tetragonal Pd12Ag3Ga (P4/mmm), Cu_Ag center (site 1 of 2), 1 out of 6 by r2SCAN => lattice constant a 3.956 Å, lattice constant c 15.48 Å, mean distance from the doped site to its 12 nearest neighbours 2.749 Å, change in volume per atom -1.030 %
wurtzite-stannite Cu2HgSiS4, Nb_Si center, 1 out of 4 by GW (G₀W₀@r²SCAN) => calculated widest gap near the Fermi level 0.577 eV